Simulation summary

1. one adsorbed hafnium atom at a step with a triangular microfacet (B type) on the (111) surface of copper: RPBE (remark: the adatom is metastable, as it's lower once it enters or rearranges the surface) step attachment energy at the ascending step edge, relative to the terrace (negative if bound to the step) -0.984 eV
2. a single Ag adatom at a B step (with a triangular microfacet) of Pd(111): RPBE (remark: the slab's magnetism may be an artefact) step attachment energy at the ascending step edge, relative to the terrace (negative if bound to the step) -0.407 eV
3. isolated Au adatom at the A-type step (square microfacet) of Ru(0001): r²SCAN+rVV10 (remark: the slab's magnetism may be an artefact) step attachment energy at the ascending step edge, relative to the terrace (negative if bound to the step) -0.836 eV
4. isolated Sb adatom at the A-type step (square microfacet) of Al(111): r²SCAN+rVV10 step attachment energy at the ascending step edge, relative to the terrace (negative if bound to the step) -0.320 eV
5. isolated Zr adatom at the A-type step (square microfacet) of Os(0001): RPBE step attachment energy at the ascending step edge, relative to the terrace (negative if bound to the step) -1.242 eV
6. one adsorbed ruthenium atom at a step with a triangular microfacet (B type) on the (111) surface of silver: DFT-PBEsol (remark: the adatom is metastable, as it's lower once it enters or rearranges the surface) step attachment energy at the ascending step edge, relative to the terrace (negative if bound to the step) -1.021 eV
7. a single Ir adatom at a B step (with a triangular microfacet) of Zr(0001): DFT-PBEsol step attachment energy at the ascending step edge, relative to the terrace (negative if bound to the step) -0.609 eV
8. single Pd adatom at a close-packed step of fcc Co(100): r²SCAN+rVV10 step attachment energy at the ascending step edge, relative to the terrace (negative if bound to the step) -0.546 eV
9. single Sb atom adsorbed at a close-packed step of Au(100): r²SCAN+rVV10 step attachment energy at the ascending step edge, relative to the terrace (negative if bound to the step) 0.095 eV
10. a single Ni adatom at a B step (with a triangular microfacet) of Pt(111): r²SCAN+rVV10 (remark: the slab's magnetism may be an artefact) step attachment energy at the ascending step edge, relative to the terrace (negative if bound to the step) -0.628 eV
11. isolated W adatom at the A-type step (square microfacet) of Ir(111): RPBE step attachment energy at the ascending step edge, relative to the terrace (negative if bound to the step) -1.426 eV
12. single Hf atom adsorbed at a close-packed step of Ni(100): r²SCAN+rVV10 (remark: the adatom is metastable, as it's lower once it enters or rearranges the surface) step attachment energy at the ascending step edge, relative to the terrace (negative if bound to the step) -0.623 eV
13. one adsorbed manganese atom at a step with a triangular microfacet (B type) on the (111) surface of rhodium: r²SCAN+rVV10 (remark: the slab's magnetism may be an artefact) step attachment energy at the ascending step edge, relative to the terrace (negative if bound to the step) -0.721 eV
14. one adsorbed rhodium atom at a step with a triangular microfacet (B type) on the (0001) surface of hafnium: r²SCAN+rVV10 (remark: the slab's magnetism may be an artefact) step attachment energy at the ascending step edge, relative to the terrace (negative if bound to the step) -0.646 eV